We ran HSE06-D3(BJ)//r²SCAN+rVV10 with a ωB97M-V cluster correction on the reaction N-H* + Zr(OMe)4 → N-Zr(OMe)3* + MeOH (first ligand exchange) on β-Si3N4(0001) with 6.0 NH2 and 6.0 NH per nm² (1.50 nm² cell) (remark: r2SCAN+rVV10 missed its lab check on barriers; the path ends above the lowest product, and the step's own rise may be far lower) and found that its overall energy barrier including desorption (largest rise from any state to a subsequent one) is 1.35 eV.
When the etch step (*Ge)2(*GeH)Ge• + Br2(g) → (*Ge)2(*GeH)GeBr + Br(g) (the dangling bond taking Br from Br2) on dimerized Ge(100)-(2×1) with one terminal Ge-H bond per dimer atom (simulation cell of 1.28 nm²) is calculated with HSE06-D3(BJ)//r²SCAN+rVV10 (remark: this method missed its lab check on barriers; no saddle was found; other bonds change too; semilocal DFT tends to lower or remove radicals' barriers), the overall energy barrier (largest increase from any state to a subsequent one, including desorption) is 1.21 eV.
We ran RPBE on rescaled rev-vdW-DF2 geometries on inward diffusion of F at the Pd(111) surface (the most weakly bound atom of an adsorbed layer of 5.0 F atoms/nm² (3 per cell), with the others left on the surface, from its most stable site on the surface to that 2.15 to 4.3 Å deep) (remark: not checked against measurements; the saddle leads to a state with a displaced host atom) and found that its ZPE-uncorrected overall barrier is 2.92 eV.
When the reaction O-Hf(NMe2)3* + H2O → O-Hf(NMe2)2(OH)* + HNMe2 (co-reactant's ligand exchange; following O-H* + Hf(NMe2)4 → O-Hf(NMe2)3* + HNMe2; the grafted Hf is bonded to two O and one OH of the surface) on m-ZrO$_{2}$(001) surface hydroxylated with 7.5 bridge-bonded OH per nm² (A = 1.07 nm² per surface cell) is calculated with RPBE//r²SCAN+rVV10 (remark: r2SCAN+rVV10 missed its lab check on barriers; the path ends above the lowest product, and the step's own rise may be far lower), the overall energy barrier including desorption (largest rise from any state to a later one) is 0.34 eV.
We ran r²SCAN+rVV10 on rescaled rev-vdW-DF2 geometries on penetration of atomic sulfur into the aluminum-terminated (110) surface of Al$_{3}$Ti (1.4 S·nm⁻², most stable surface site → most stable 2.15–5 Å subsurface site) (remark: not checked against measurements; the saddle leads to a state with a displaced host atom) and found that its ZPE-uncorrected overall barrier is 5.24 eV.
When the reaction O-H* + TiCl4 → O-TiCl3* + HCl (first ligand exchange) on hydroxylated α-Al2O3(0001), with 15.3 bridging OH per nm² (1.37 nm² cell) is calculated with RPBE//r²SCAN+rVV10 (remark: r2SCAN+rVV10 missed its lab check on barriers; the path ends above the lowest product, and the step's own rise may be far lower), the overall energy barrier including desorption (largest rise from any state to a later one) is 0.59 eV.
When the etch step *Ti + *I → TiI(g) (the Ti is an adatom, and takes I from the terrace) on Ti(0001) at a terrace loading of 0.8 I/nm² (surface area of 1.19 nm² per cell) is calculated with r²SCAN+rVV10 (remark: not checked against measurements; r2SCAN+rVV10's magnetism here may be an artefact; the open-shell product is less sure), the overall barrier including desorption (largest rise from any state to a later one) is 4.78 eV.
We ran RPBE on rescaled rev-vdW-DF2 geometries on out-diffusion of O toward the Mo/Si-terminated t-MoSi$_{2}$(110) surface (1.9 O/nm², most stable site at 2.15–4.3 Å depth → most stable site at depth ≤ 2.15 Å) (remark: not checked against measurements) and found that its ZPE-uncorrected overall barrier is 0.79 eV.
We ran rev-vdW-DF2//r²SCAN+rVV10 on the ligand transfer F* + PCl3 → Cl* + PFCl2, which hands Cl to a top Li atom (originally bonded to 5 F) on LiF(100) (1.18 nm² cell) (remark: r2SCAN+rVV10 missed its lab check on barriers; the product has a lower form; the products lie above the transition state; the saddle covers only part of the step) and found that its overall barrier including desorption (largest rise from any state to a later one) is 1.91 eV.
We ran RPBE//r²SCAN+rVV10 on the etch step (*O)SiF3 + CF3(g) → *OCF3 + SiF3(g) (CF3• breaking the last Si-O back bond, from the O side; once the site has reacted with 1 HF) on amorphous SiO$_{2}$ with 4.1×10¹⁴ F atoms/cm² (four-coordinate silicon site, initial bond distances 1.56, 1.56 and 1.57 Å to fluorine and 1.60 Å to oxygen, 1.45 nm² cell) (remark: r2SCAN+rVV10 missed its lab check on barriers; includes a rearrangement after desorption; one patch of a glass that a learned potential made; one site of one small amorphous model; semilocal DFT tends to lower or remove radicals' barriers; the surface is metastable, as it has a lower form) and found that its overall barrier including desorption (largest rise from any state to a later one) is 2.51 eV.
We ran RPBE//r²SCAN+rVV10 on the reaction CH3(g) + H* → CH4(g) (abstraction by a radical) at a surface In atom on hydrogen-terminated InN(0001) surface (75% H coverage of the top-layer atoms, lateral cell area 1.30 nm²) (remark: r2SCAN+rVV10 missed its lab check on barriers; its electronic state is in doubt; no saddle was found) and found that its overall energy barrier including desorption (largest rise from any state to a later one) is 0.00 eV.
When the ligand transfer F* + Hhfac → hfac* + HF, which hands hfac to a top Sn atom (originally bonded to 6 F) on (001) SnF$_{4}$ (surface area of 1.65 nm² per cell) is calculated with HSE06-D3(BJ)//r²SCAN+rVV10 (remark: r2SCAN+rVV10 missed its lab check on barriers; a higher saddle may lie on the way; a more strongly bound state lies off this path), the overall barrier including desorption (largest rise from any state to a later one) is 0.48 eV.
We ran HSE06-D3(BJ)//r²SCAN+rVV10 on the etch step *OH + *OH → *O + H2O(g) (H2O forming from OH and a neighbouring OH; once the site has reacted with 2 HCl) on bare C-type (bixbyite) Y$_{2}$O$_{3}$(111) (simulation cell of 1.94 nm²) (remark: not checked against measurements; a better way to the gas may need less; the initial surface may have a lower form; the saddle may be that of another motion) and found that its overall energy barrier (largest increase from any state to a subsequent one, including desorption) is 3.43 eV.
When inward diffusion of O at the Si/Ti-terminated Ti5Si3(0001) surface (the most weakly bound atom of an adsorbed layer of 4.2 O atoms/nm² (2 per cell), with the others left on the surface, from its most stable site on the surface to that up to 2.15 Å deep) is calculated with RPBE on rescaled rev-vdW-DF2 geometries (remark: not checked against measurements; the saddle leads to a state with another adatom moved), the ZPE-uncorrected overall barrier is 1.21 eV.
We ran r²SCAN+rVV10 on rescaled rev-vdW-DF2 geometries on diffusion of subsurface H toward the Mo(100) surface (adsorbate density 10.1 H nm⁻² (8/cell), subsurface-to-surface path of the weakest-bound atom between its lowest-energy sites, initial depth up to 2.15 Å, remaining adsorbates on the surface) (remark: not checked against measurements; the saddle leads to a state with another adatom moved) and found that its ZPE-uncorrected overall barrier is 0.01 eV.
We ran ωB97M-V//r²SCAN+rVV10 on the ligand transfer F* + SiBr4 → Br* + SiFBr3, which hands Br to a top Sc atom (originally bonded to 5 F) on ScF3(100) at its fivefold site (1.62 nm² cell) (remark: r2SCAN+rVV10 missed its lab check on barriers; a more strongly bound state lies off this path) and found that its overall barrier including desorption (largest rise from any state to a later one) is 0.40 eV.
We ran RPBE//r²SCAN+rVV10 on the reaction O-H* + Cu(acac)2 → O-Cu(acac)* + Hacac (first ligand exchange) on monoclinic HfO$_{2}$(-111) with hydroxyl coverages of 2.3 OH/nm² (terminal) and 2.3 OH/nm² (bridging) (A = 1.31 nm² per surface cell) (remark: r2SCAN+rVV10 missed its lab check on barriers; a higher saddle may lie on the way; a lower path may exist) and found that its overall energy barrier including desorption (largest rise from any state to a later one) is 1.74 eV.
When inward transport of Cl at the Si-terminated C49-TiSi$_{2}$(021) surface (axes a < c < b, 1.2 Cl atoms/nm², from its most stable site on the surface to that up to 2.37 Å deep) is calculated with r²SCAN+rVV10 on rescaled rev-vdW-DF2 geometries (remark: not checked against measurements; the real surface would probably be partly covered by its own adatoms; the saddle leads to a state with a displaced host atom), the ZPE-uncorrected overall barrier is 7.03 eV.
When oxygen ingress at the Co/Si-terminated (110) face of CoSi$_{2}$ (8 O adatoms per cell (9.9 per nm²), the least tightly bound one going from its lowest-energy absorbed state up to 2.15 Å deep to the lowest-energy one 2.15–4.3 Å deep, the rest staying on the surface) is calculated with RPBE on rescaled rev-vdW-DF2 geometries (remark: not checked against measurements; metastable, as a structure with a displaced host atom lies lower), the ZPE-uncorrected overall barrier is 2.09 eV.
When outward diffusion of B at the stepped Ir(211) surface (1.4 B atoms/nm², from its most stable site 2.15 to 4.3 Å deep to that up to 2.15 Å deep) is calculated with rev-vdW-DF2 (remark: not checked against measurements), the ZPE-uncorrected overall barrier is 1.72 eV, the zero-point vibrational energy (ZPVE) correction to the barrier height is -0.05 eV and the prefactor of the rate constant at 300 °C is 1.1e+13 s⁻¹.
We ran HSE06-D3(BJ)//r²SCAN+rVV10 on the reaction Si-H* + CoCp2 → Si-C5H5* + CoH(C5H5) (ligand's swap with surface hydrogen) on Si(100)-(2×1), with one H on each dimer atom (1.18 nm² cell) (remark: not checked against measurements; a spin crossing wasn't calculated) and found that its overall energy barrier including desorption (largest rise from any state to a later one) is 1.79 eV.
When the ligand transfer F* + BCl3 → Cl* + BFCl2, which hands Cl to a top In atom (originally bonded to 6 F; already with 2 Cl in place of as many F) on (01-12) InF$_{3}$ (surface area of 1.17 nm² per cell) is calculated with r²SCAN+rVV10 (remark: this method missed its lab check on barriers; other bonds change too; the product has a lower form; the saddle may be that of another motion), the overall barrier including desorption (largest rise from any state to a later one) is 1.59 eV.
When the ligand transfer F* + SiCl2(CH3)2 → Cl* + SiFCl(CH3)2, which hands Cl to a top Ga atom (originally bonded to 5 F) on non-crystalline GaF$_{3}$ (surface area of 1.39 nm² per cell) is calculated with RPBE//r²SCAN+rVV10 (remark: r2SCAN+rVV10 missed its lab check on barriers; a more strongly bound state lies off this path; one site of one small amorphous model), the overall barrier including desorption (largest rise from any state to a later one) is 0.60 eV.
When outward diffusion of P at the Cu(100) surface (1.7 P atoms/nm², from its most stable site 2.15 to 4.3 Å deep to that on the surface) is calculated with rev-vdW-DF2 (remark: not checked against measurements; the saddle leads to a state with a displaced host atom), the ZPE-uncorrected overall barrier is 0.21 eV, the zero-point vibrational energy (ZPVE) correction to the barrier height is -0.02 eV and the prefactor of the rate constant at 300 °C is 5.9e+12 s⁻¹.